Simulation summary

LuZn2SbSO5 in #1 was studied in r²SCAN, where its cell volume per atom equals 13.0 Å3/atom.